Sr3La2O5Te (P4/mmm) by PBEsol -> formation energy -2.70 eV/atom
ordered Hg0.25Mg0.75Se0.25Te0.75 (P3m1) by LDA (remark: doubtful: it includes the strain energy of another functional's geometry) -> formation energy -0.72 eV/atom
MnCo5Pd2 (I4/mmm) by AM05 (remark: doubtful: it includes the strain energy of another functional's geometry) -> formation energy 0.11 eV/atom
Ta5Sn (Cmmm) by vdW-DF3-opt1 (remark: doubtful: it includes the strain energy of another functional's geometry) -> formation energy -0.02 eV/atom
CdMoN2 (P6_3mc) by HSE06 -> formation energy -0.02 eV/atom
SrCuN (P42/mmc) by r2SCAN (remark: doubtful) -> formation energy -0.55 eV/atom
TaRuIrCo (Pmmm) by SOGGA -> formation energy -0.39 eV/atom
LaCoNiP2 (I-4m2) by PBEsol -> formation energy -1.05 eV/atom
Li2ZnSnS4 (I-42m) by PBEsol -> formation energy -0.90 eV/atom
YZr3N4 (Cmmm) by revTPSS -> formation energy -1.86 eV/atom
Ru2Si (Fm-3m) by rev-vdW-DF2 -> formation energy -0.03 eV/atom
CoRu3Pd4Si4 (I-42m) by r2SCAN+rVV10 -> formation energy -0.36 eV/atom
SrS4 (P2/m) by PBEsol -> formation energy -0.72 eV/atom
CsRbHgO2 (I4mm) by r2SCAN -> formation energy -1.15 eV/atom
CaCdAsCl (R-3m) by r2SCAN (remark: doubtful: it includes the strain energy of another functional's geometry) -> formation energy -1.46 eV/atom
TiSi2C3 (Pmm2) by PET-MAD-S 1.6 (machine-learned potential) -> formation energy -0.24 eV/atom
ordered Sc0.25In0.25Al0.5N (R-3m) by PET-OMat-S+D3(BJ) (machine-learned potential) -> formation energy -1.11 eV/atom
Sc4AuCu3 (P4/mmm) by PET-MAD-S 1.6 (machine-learned potential) -> formation energy -0.43 eV/atom
β-Lu2Si2O7 by r2SCAN+D3(BJ)-ATM -> formation energy -3.52 eV/atom
KNaZnTe2 (I-4m2) by MS2 -> formation energy -0.71 eV/atom
LaInCu2O4 (P-3m1) by PBEsol -> formation energy -1.69 eV/atom
LiSrAs (P-6m2) by LDA -> formation energy -0.99 eV/atom
ordered Cs2ZnSn0.5Si0.5 (Amm2) by PBEsol -> formation energy -0.10 eV/atom
Sb3AsN4O4 (P1) by r2SCAN -> formation energy -0.09 eV/atom